Computed values

When In/Ta co-substituted ZrO2 (monoclinic, P21/c) with cation fractions of 12.5% and 12.5%, respectively (fully relaxed, single Zr24In4Ta4O64 SQS) is calculated with r2SCAN+rVV10, the mean strain-clamped static permittivity, electronic plus ionic is 20.2, the smallest principal component of the clamped static dielectric tensor is 16.3, the intermediate principal value of the clamped static dielectric tensor is 21.6 and the largest eigenvalue of the static dielectric tensor at fixed strain is 22.8. When tetragonal (P42/nmc) HfO2 with Al on 3.12% of the cation sites and Ta on 3.12% of the cation sites (stress-free, one quasi-random Hf30AlTaO64 cell) is calculated with PBEsol (remark: the same calculation in r2SCAN+rVV10 missed its lab check; the tetragonal cell is distorted, and is tetragonal only on average; the cell is held, and may deform if free; functionals disagree widely), the mean strain-clamped static permittivity, electronic plus ionic is 29.5, the smallest principal component of the clamped static dielectric tensor is 18.5, the intermediate principal value of the clamped static dielectric tensor is 24.4 and the largest eigenvalue of the static dielectric tensor at fixed strain is 45.7. When an anatase-phase TiO2/ZrO2 superlattice with (001) interfaces (2 and 2 cation planes in turn, stress-free, space group P21/m, the ideal anatase cell's axes a ≤ b, single domain at 0 K and fixed strain) is calculated with LDA (remark: the same calculation in r2SCAN+rVV10 missed its lab check), the orientationally averaged static dielectric constant is 27.4, the out-of-plane static dielectric constant is 17.8, the static κ along the a axis is 38.5, the ε_b(0) is 25.4 and the static ε_r along c is 18.2. We ran PBEsol on Ruddlesden-Popper Ba3Hf2O7 ((001) film at +2% biaxial strain, space group Cmcm, the ideal Ruddlesden-Popper cell's axes a ≤ b, single domain at 0 K and fixed strain) (remark: not checked against measurements; functionals give different space groups) and found that its orientationally averaged static dielectric constant is 55.2, its total (electronic + ionic) out-of-plane dielectric constant is 20.8, its static κ along the a axis is 72.4, its ε_b(0) is 72.4 and its static ε_r along c is 20.8. We ran r²SCAN on Y,Nb-codoped polar orthorhombic ZrO2 (Pca2₁) with 3.12% Y and 3.12% Nb on the cation sites (fully relaxed, single Zr30YNbO64 SQS) and found that its mean strain-clamped static permittivity, electronic plus ionic is 26.4, its static dielectric constant along the long a axis at fixed strain is 22.2, its κ along b (static, fixed strain) is 28.6 and its static k value along the polar c axis at fixed strain is 28.3. We ran r²SCAN on monoclinic (P21/c) ZrO2 with Y on 3.12% of the cation sites and F on 1.56% of the anion sites (stress-free, one quasi-random Zr31YO63F cell) and found that its mean strain-clamped static permittivity, electronic plus ionic is 19.9, its smallest principal component of the clamped static dielectric tensor is 16.5, its intermediate principal value of the clamped static dielectric tensor is 20.8 and its largest eigenvalue of the static dielectric tensor at fixed strain is 22.3. When a superlattice built from repeated rutile TiO2/SnO2 (110) bilayers (2/2 cation-layer stacking, stress-free P-1 structure, ideal rutile axes, a ≤ b, monodomain, clamped-cell response at 0 K) is calculated with PBEsol (remark: the same calculation in r2SCAN+rVV10 missed its lab check; undoped rutile TiO2 comes out much too soft), the orientationally averaged static dielectric constant is 44.1, the out-of-plane static dielectric constant is 24.7, the static κ along the a axis is 23.3, the ε_b(0) is 22.4 and the static ε_r along c is 86.6. When anatase TiO2 co-doped with 2 Sc and 2 Sb on Ti sites per 8 formula units (most stable ordering identified (P2221), optimized at zero stress, undistorted anatase axes labeled so that a ≤ b, single-domain state at 0 K and fixed strain) is calculated with r2SCAN+rVV10 with PBEsol's Born charges and ε∞ (remark: this method missed its lab check), the orientationally averaged static dielectric constant is 19.0, the static κ along the a axis is 19.7, the ε_b(0) is 19.7 and the static ε_r along c is 17.6. We ran PBEsol on Y,Ta-codoped polar orthorhombic Hf0.5Zr0.5O2 (Pca2₁) with 6.25% Y and 6.25% Ta on the cation sites (fully relaxed, single Hf14Zr14Y2Ta2O64 SQS) and found that its mean strain-clamped static permittivity, electronic plus ionic is 24.8, its static dielectric constant along the long a axis at fixed strain is 21.8, its κ along b (static, fixed strain) is 27.5 and its static k value along the polar c axis at fixed strain is 25.0. When Bi-substituted m-phase HfO2 (P21/c) with a Bi cation fraction of 12.5% and a compensating O-vacancy fraction of 3.12% (fully relaxed, single Hf28Bi4O62 SQS) is calculated with r²SCAN, the mean strain-clamped static permittivity, electronic plus ionic is 20.3, the smallest principal component of the clamped static dielectric tensor is 16.7, the intermediate principal value of the clamped static dielectric tensor is 20.4 and the largest eigenvalue of the static dielectric tensor at fixed strain is 23.7. We ran PBEsol on polar o-Hf0.75Zr0.25O2 with 3.12% of the cations replaced by Ba and 1.56% of the O sites left vacant as compensation (fully relaxed, single Hf23Zr8BaO63 SQS) and found that its mean strain-clamped static permittivity, electronic plus ionic is 23.5, its static dielectric constant along the long a axis at fixed strain is 21.2, its κ along b (static, fixed strain) is 25.1 and its static k value along the polar c axis at fixed strain is 24.4. We ran LDA on perovskite SrTiO3 with 1 substitutional Zn_Ti and 1 V_O in 8 formula units (lowest-energy configuration found, zero stress, space group Pm, pseudocubic axes a ≤ b ≤ c, single-domain response at 0 K and constant strain) (remark: the same calculation in r2SCAN+rVV10 missed its lab check; functionals disagree over twofold along one direction; the cell is polar, so this may be a frozen ferroelectric's response; omits the quantum motion that keeps real SrTiO3 non-polar) and found that its orientationally averaged static dielectric constant is 153, its static κ along the a axis is 135, its ε_b(0) is 144 and its static ε_r along c is 179. When Y-doped, O-deficient tetragonal HfO2 (P42/nmc) with Y on 6.25% of cation sites and compensating vacancies on 1.56% of O sites (epitaxial constraint: polar phase (111), biaxial strain -3%, orientation of lowest energy for this phase, 1 SQS, Hf30Y2O63) is calculated with PBEsol (remark: the same calculation in r2SCAN+rVV10 missed its lab check; the tetragonal cell is distorted, and is tetragonal only on average), the mean strain-clamped static permittivity, electronic plus ionic is 21.6, the strain-clamped static relative permittivity normal to the film, c axis at about 55° to the normal is 20.0, the smallest principal component of the clamped static dielectric tensor is 16.9, the intermediate principal value of the clamped static dielectric tensor is 22.1 and the largest eigenvalue of the static dielectric tensor at fixed strain is 25.7. When monoclinic (P21/c) Hf0.5Zr0.5O2 with Mg on 3.12% of the cation sites and compensating vacancies on 1.56% of the O sites (clamped to the polar phase's (111) plane at -1% biaxial strain, in its own lowest orientation, one quasi-random Zr16Hf15MgO63 cell) is calculated with LDA (remark: not checked against measurements; the monoclinic phase is strongly distorted), the mean strain-clamped static permittivity, electronic plus ionic is 23.8, the static permittivity normal to the film at fixed strain, with its long axis at about 55° to the film's normal, its twofold axis at about 55° to the film's normal and the normal within its acute angle is 22.2, the ε_∞ (mean) is 5.08, the smallest principal component of the clamped static dielectric tensor is 17.0, the intermediate principal value of the clamped static dielectric tensor is 21.9 and the largest eigenvalue of the static dielectric tensor at fixed strain is 32.4. When perovskite SrTiO3:Hf (1 Hf_Ti per 4 f.u.) ((001) epi film, biaxial strain 0%, SG P1, pc axes a ≤ b, single domain, 0 K, const. strain) is calculated with PBEsol (remark: the same calculation in r2SCAN+rVV10 missed its lab check; for one orientation of the dopants; the cell is polar, so this may be a frozen ferroelectric's response; omits the quantum motion that keeps real SrTiO3 non-polar), the orientationally averaged static dielectric constant is 74.5, the total (electronic + ionic) out-of-plane dielectric constant is 51.7, the static κ along the a axis is 81.1, the ε_b(0) is 90.7 and the static ε_r along c is 51.7. When tetragonal (P42/nmc) ZrO2 with Ce on 6.25% of the cation sites (clamped to the polar phase's (001) plane at -1% biaxial strain, in its own lowest orientation, one quasi-random Zr30Ce2O64 cell) is calculated with PBEsol (remark: the same calculation in r2SCAN+rVV10 missed its lab check), the mean strain-clamped static permittivity, electronic plus ionic is 46.5, the out-of-plane static permittivity at fixed strain, fourfold axis in plane is 61.1, the smallest principal component of the clamped static dielectric tensor is 20.9, the intermediate principal value of the clamped static dielectric tensor is 57.5 and the largest eigenvalue of the static dielectric tensor at fixed strain is 61.1. When polar o-Hf0.5Zr0.5O2 with 6.25% of the cations replaced by La and 1.56% of the O sites left vacant as compensation ((111) growth plane, -2% biaxial strain, disorder represented by a single quasi-random Hf15Zr15La2O63 supercell) is calculated with r2SCAN+rVV10 (remark: not checked against measurements), the mean strain-clamped static permittivity, electronic plus ionic is 24.6, the through-thickness static dielectric constant at fixed strain is 28.0, the ε_∞ (mean) is 4.87, the static dielectric constant along the long a axis at fixed strain is 23.9, the κ along b (static, fixed strain) is 23.8 and the static k value along the polar c axis at fixed strain is 26.0. When tetragonal Hf0.5Zr0.5O2 (P42/nmc) with cation sites 3.12% occupied by Mg and O sites 1.56% vacant for compensation and 3.12% vacant uncompensated (fully relaxed, single Zr16Hf15MgO61 SQS) is calculated with HSE06 (remark: the same calculation in r2SCAN+rVV10 missed its lab check; the tetragonal cell is distorted, and is tetragonal only on average; the cell is held, and may deform if free), the mean strain-clamped static permittivity, electronic plus ionic is 34.8, the smallest principal component of the clamped static dielectric tensor is 19.9, the intermediate principal value of the clamped static dielectric tensor is 40.0 and the largest eigenvalue of the static dielectric tensor at fixed strain is 44.6. We ran PBEsol on 6.25 cat% Sr-doped polar orthorhombic ZrO2 (Pca21) with charge-compensating vacancies on 3.12% of the oxygen sites and dopants sequentially filling neighboring cation layers perpendicular to the c axis (supercell of Zr30Sr2O62, σ_ij = 0 for all components) and found that its mean strain-clamped static permittivity, electronic plus ionic is 28.9, its static dielectric constant along the long a axis at fixed strain is 24.3, its κ along b (static, fixed strain) is 28.8 and its static k value along the polar c axis at fixed strain is 33.6. When rutile TiO2 with 2 Al for Ti and 1 O vacancy in 8 formula units (lowest arrangement found, (101) film at 0% biaxial strain, space group Cm, the ideal rutile cell's axes, single domain at 0 K and fixed strain) is calculated with r2SCAN+rVV10 with PBEsol's Born charges and ε∞ (remark: this method missed its lab check; undoped rutile TiO2 comes out much too soft), the orientationally averaged static dielectric constant is 42.0, the total (electronic + ionic) out-of-plane dielectric constant is 58.8, the static κ along the a axis is 29.4, the ε_b(0) is 29.4 and the static ε_r along c is 67.2. When monoclinic (P21/c) ZrO2 with Nd on 18.8% of the cation sites and compensating vacancies on 4.69% of the O sites (stress-free, one quasi-random Zr26Nd6O61 cell) is calculated with r2SCAN+rVV10, the mean strain-clamped static permittivity, electronic plus ionic is 20.9, the smallest principal component of the clamped static dielectric tensor is 18.3, the intermediate principal value of the clamped static dielectric tensor is 21.1 and the largest eigenvalue of the static dielectric tensor at fixed strain is 23.2. We ran PBEsol on P21/c Hf0.5Zr0.5O2 with 6.25% of the cations replaced by Sn (fully relaxed, single Hf15Zr15Sn2O64 SQS) and found that its mean strain-clamped static permittivity, electronic plus ionic is 19.2, its smallest principal component of the clamped static dielectric tensor is 15.8, its intermediate principal value of the clamped static dielectric tensor is 19.9 and its largest eigenvalue of the static dielectric tensor at fixed strain is 21.9. When Zn,Mo-codoped polar orthorhombic ZrO2 (Pca2₁) with 3.12% Zn and 3.12% Mo on the cation sites (fully relaxed, single Zr30ZnMoO64 SQS) is calculated with r²SCAN, the mean strain-clamped static permittivity, electronic plus ionic is 28.9, the static dielectric constant along the long a axis at fixed strain is 22.9, the κ along b (static, fixed strain) is 30.6 and the static k value along the polar c axis at fixed strain is 33.1. When La,Ta-codoped polar orthorhombic HfO2 (Pca2₁) with 6.25% La and 6.25% Ta on the cation sites ((001) growth plane, -2% biaxial strain, disorder represented by a single quasi-random Hf28La2Ta2O64 supercell) is calculated with LDA (remark: not checked against measurements), the mean strain-clamped static permittivity, electronic plus ionic is 21.7, the through-thickness static dielectric constant at fixed strain is 22.5, the ε_∞ (mean) is 5.25, the static dielectric constant along the long a axis at fixed strain is 19.1, the κ along b (static, fixed strain) is 23.6 and the static k value along the polar c axis at fixed strain is 22.5.